DFT results

| crystal | space group | case | theory | remark | result |
|---|---|---|---|---|---|
| bixbyite indium(III) oxide | Ia3̄ | Ti substitutional on In, most favourable atomic arrangement for each defect charge | DFT (r2SCAN) | not checked against measurements | relaxation volume at charge +1, Fermi level at the top of the valence band -7.4 Å3; relaxation volume at charge +1, Fermi level at the bottom of the conduction band -2.0 Å3; lowest (most negative or least positive) strain derivative of the formation energy among defect orientations, (001) biaxial tension, charge state +1, Fermi level at the valence band maximum 72 meV/%; largest (most positive) strain derivative of the formation energy among defect orientations, (001) biaxial tension, charge state +1, Fermi level at the valence band maximum 84 meV/%; lowest slope of formation energy vs. tensile strain among defect orientations, uniaxial stress along [110], charge +1, Fermi level at the valence band maximum 21 meV/%; upper limit over orientations of the formation energy vs. tensile strain slope, uniaxial stress along [110], charge +1, Fermi energy at the valence band edge 28 meV/% |
| gaseous FeCpEt(CO) | - | name: carbonyl(cyclopentadienyl)(ethyl)iron | ωB97M-V//ωB97X-D3(BJ) | - | Fe 3d character of the excess-electron orbital in the rearranged anion 84 %; C 2p character of the excess-electron orbital in the rearranged anion 7 %; Fe 4s character of the excess-electron orbital in the rearranged anion 6 %; rms radius of the added electron's orbital after rearrangement of the anion 1.2 angstrom |
| SiMe4 adsorbed on bare Cu2O(111) | - | coverage 0.81 per nm², intact | r²SCAN+rVV10 | - | net QTAIM charge of the adsorbate 0.06 e; vacuum level shift ΔE_vac due to adsorption -0.65 eV |
| clean tungsten (110) surface | - | C6H6 adsorbed, lateral cell area: 1.13 nm² | transition-state theory on optB88-vdW//r²SCAN+rVV10 | not checked against measurements | Arrhenius E_des for intact molecular desorption at 250 °C 2.26 eV; log10 of the molecular desorption rate constant in s⁻¹ at 150 °C -9.6; log10 of the molecular desorption rate constant in s⁻¹ at 250 °C -4.4; log10 of the molecular desorption rate constant in s⁻¹ at 350 °C -1.0; log10 of the molecular desorption rate constant in s⁻¹ at 450 °C 1.5 |
| SiOCN (amorphous, 11 at% H, model formula Si₄₀O₄₀N₁₈C₁₀H₁₄) | - | reaction Si-N + HF → Si-F + H-N of one molecule with one Si-N bond, at one 1.77 Å bond picked as typical, with the attacked Si bonded to 1 O, 2 N and 1 C, and the leaving N to 3 Si at angles of 107° and 122° to the bond, in the product | r²SCAN+rVV10 | the glass is a bond-switching model; the molecule splits at another bond first; the attacked bond doesn't fully break | atoms-in-molecules (AIM) charge on the Si undergoing attack 3.08 e; Bader charge on the leaving N atom -2.00 e; partial charge (Bader) on the molecule's F -0.89 e; Bader effective charge of the H atom that undergoes transfer 0.46 e |
| HfAl₂O₅ in non-crystalline form | - | one He atom, at the bottleneck of one simulation cell, within a ring of 4 Al, 2 Hf and 6 O, centered 1.55 Å from the nearest atom of the unperturbed glass, shortest contact He···O 2.06 Å | r²SCAN+rVV10 | a learned potential made the glass | hop length 3.7 angstrom; net displacement of the most displaced host atom in the barrier-crossing event 0.5 angstrom; ΔE‡ for that one hop from the shallower to the deeper site (coarser settings) 0.41 eV; energy barrier for that single jump from its lower-energy side at coarser settings 0.58 eV |
| the gas-phase dissociative ionization e⁻ + ZrOCl2 → ZrOCl + Cl⁺ + 2 e⁻ | - | - | CCSD(T)//ωB97X-D3(BJ) | not checked against measurements | thermochemical threshold at 0 K 17.97 eV |
| a-HfO₂ (6.7 OH/nm²) | - | MoCl5 adsorbed on a full inhibitor layer of aniline (bound by aniline + OH* → C6H6N* + H2O; 4.2 per nm²), less one molecule per cell,, cell footprint 1.19 nm², gas pressure set to 10 Pa | transition-state theory on optB88-vdW//r²SCAN+rVV10 | not checked against measurements; one patch of a glass that a learned potential made; with estimated vibrations | lg θeq for molecular adsorption at 400 °C, with no reactions considered -3.6 |